* CH2C(CH2)NC(CH3)NCCH2* → CH3C(N)NC(CH2)CH2* + CH2C* over Ni-terminated δ-Ni2Si (100) (b < a < c): optB88-vdW//rev-vdW-DF2 (remark: not checked against measurements) ΔE_rxn (species adsorbed separately) -0.04 eV
* scission of surface-bound SiF2CH3 into surface-bound CH3 and SiF2 on W(110): RPBE//rev-vdW-DF2 (remark: not checked against measurements) ΔE_rxn (species adsorbed separately) -0.06 eV
* dissociation of adsorbed CO into C and O adatoms on the Si-terminated Mo3Si(110) surface: optB88-vdW//rev-vdW-DF2 (remark: not checked against measurements) ΔE_rxn (species adsorbed separately) 0.70 eV
* reaction RuCp2* + H* → Ru(Cp)* + CpH* on Ru/Si-terminated CsCl-type RuSi(110): optB88-vdW//rev-vdW-DF2 (remark: this method puts whole depositions too far uphill) ΔE_rxn (species adsorbed separately) -1.11 eV
* nitrogen transfer from adsorbed HCN to the Si-terminated HfSi(210) surface (b < c < a setting) to form adsorbed CH: optB88-vdW//rev-vdW-DF2 (remark: not checked against measurements) ΔE_rxn (species adsorbed separately) -0.98 eV
* reaction SiH2* → SiH* + H* on Si-terminated ZrSi2(021) (axes c < a < b): r2SCAN+rVV10//rev-vdW-DF2 (remark: not checked against measurements) ΔE_rxn (species adsorbed separately) -0.57 eV
* hydrogen transfer from adsorbed CNH to the Si-terminated TiSi(210) surface (b < c < a setting) to form adsorbed CN: r2SCAN+rVV10//rev-vdW-DF2 (remark: not checked against measurements) ΔE_rxn (species adsorbed separately) -0.06 eV
* CHOH* decomposition to CH* + OH* on an Si-terminated PtSi(011) slab with axes labelled so that b < a < c: r2SCAN+rVV10//rev-vdW-DF2 (remark: not checked against measurements; the surface itself rearranges) ΔE_rxn (species adsorbed separately) -1.21 eV
* carbon-doped oxide (SiCOH) with one CH3 per Si (amorphous Si22C22O33H66 model), reaction Si-O + H2O → Si-OH + H-O of one molecule with one Si-O bond, at one 1.63 Å bond picked as typical, with the attacked Si bonded to 3 O and 1 C, and the leaving O to 2 Si at an angle of 130° to the bond: r2SCAN on r2SCAN+rVV10 geometries (remark: the same calculation in r2SCAN+rVV10 missed its lab check on reaction energies; the glass is a bond-switching model) E(product) − E(empty glass) − E(free molecule) 0.17 eV
* Ta(CH3O)5* → Ta(CH3O)4* + CH3O* on Si-terminated TaSi2(10-12): optB88-vdW//rev-vdW-DF2 (remark: this method puts whole depositions too far uphill) ΔE_rxn (species adsorbed separately) -0.80 eV
* SiO2(101) surface (α-cristobalite) bearing 4.9 OH/nm² as single silanols, reaction O-MoOCl3* + H → O-MoOCl2* + HCl (ligand's removal by a hydrogen atom; following O-H* + MoOCl4 → O-MoOCl3* + HCl; the grafted Mo is bonded to one O of the surface), 1.63 nm² cell: rev-vdW-DF2//r2SCAN+rVV10 (remark: not checked against measurements) reaction energy from separated reactants to separated products -2.05 eV
* the reaction EtCpH* → (EtCp)* + H* on Al/Co-terminated CoAl(110), EtCpH: 1-ethylcyclopentadiene: optB88-vdW//rev-vdW-DF2 (remark: not checked against measurements) ΔE_rxn (species adsorbed separately) -0.26 eV
* surface reaction MoO(NH2)Cl(ads) → MoO(NH)Cl(ads) + H(ads) on the Mo/N-terminated (001) plane of β-Mo2N: RPBE//rev-vdW-DF2 (remark: this method puts whole depositions too far uphill) ΔE_rxn (species adsorbed separately) 0.20 eV
* bare Cu(100), reaction aniline → NHPh* + H* (by N-H scission), 1.01 nm² cell: RPBE//r2SCAN+rVV10 (remark: not checked against measurements) final-state energy with products adsorbed, relative to reactants at infinite separation 1.13 eV
* decomposition of surface-bound CHCCHC to 2 surface-bound CHC fragments on the Ir(211) facet: rev-vdW-DF2 (remark: not checked against measurements) ΔE_rxn (species adsorbed separately) -0.98 eV
* H/Si(100)-(2×1) at one H per dimer atom, reaction Si-H* + Hacac → Si-acac* + H2 (Hacac = acetylacetone (enol)), 1.18 nm² cell: ωB97M-V//r2SCAN+rVV10 (remark: not checked against measurements) final-state energy with products adsorbed, relative to reactants at infinite separation -0.50 eV, reaction energy from the separated reactants to the separated products -0.39 eV, product desorption energy 0.11 eV
* amorphous Al2O3 with 7.2 OH per nm², reaction O-H* + SiPh(OMe)3 → O-SiPh(OMe)2* + MeOH (SiPh(OMe)3 = trimethoxy(phenyl)silane), 2.22 nm² cell: ωB97M-V//r2SCAN+rVV10 (remark: not checked against measurements; one patch of a glass that a learned potential made; the slab has a lower form) final-state energy with products adsorbed, relative to reactants at infinite separation -1.68 eV, reaction energy from the separated reactants to the separated products -0.92 eV, product desorption energy 0.76 eV
* surface dissociation step HN(CH3)2* + * → N(CH3)2* + H* on Co/Si-terminated CoSi(100): optB88-vdW//rev-vdW-DF2 (remark: not checked against measurements) ΔE_rxn (species adsorbed separately) 0.13 eV
* elementary step Si(CH3)2(OC(CH3)(CHC(CH3)(O)))* → Si(CH3)2* + acac* over Ni(111), acac: acetylacetonate: rev-vdW-DF2 (remark: not checked against measurements) ΔE_rxn (species adsorbed separately) 0.30 eV
* the reaction Rh(hfac)* + O* → Rh* + CF3C(O)2CHC(CF3)O* on Rh(211), hfac: hexafluoroacetylacetonate: RPBE//rev-vdW-DF2 (remark: this method puts whole depositions too far uphill) ΔE_rxn (species adsorbed separately) 1.54 eV
* amorphous Si3N4 with 4.3 NH2 and 4.3 NH per nm², reaction [CH3O3S]* + HfCl4 → Cl* + [CH3O3S]HfCl3 at a full inhibitor layer of methanesulfonic acid (bound by MeSO3H + NH2* → CH3SO3* + NH3; 3.4 per nm²), 1.16 nm² cell: optB88-vdW//r2SCAN+rVV10 (remark: not checked against measurements; its edge-sharing tetrahedra may be unusually reactive; one patch of a glass that a learned potential made; the slab has a lower form) final-state energy with products adsorbed, relative to reactants at infinite separation -0.58 eV, reaction energy from the separated reactants to the separated products 0.52 eV
* the reaction H2* → 2 H* on Al-terminated γ-TiAl(110): rev-vdW-DF2 (remark: not checked against measurements) ΔE_rxn (species adsorbed separately) -1.09 eV
* bare Ru(0001), reaction RuCp2 → C10H9Ru* + H* (by C-H scission; RuCp2 = bis(cyclopentadienyl)ruthenium) at a full inhibitor layer of butylphosphonic acid (bound by BuPO3H2 → PC4H10O3* + ½ H2; 5.7 per nm²), less one molecule per cell,, 1.57 nm² cell: r2SCAN+rVV10 (remark: not checked against measurements; the reference layer relaxed to a lower form) final-state energy with products adsorbed, relative to reactants at infinite separation 1.19 eV
* *AlFI3 → *AlFI2 + *I on Al3Ti(110) (Al-terminated): rev-vdW-DF2 (remark: this method puts whole depositions too far uphill) ΔE_rxn (species adsorbed separately) -0.88 eV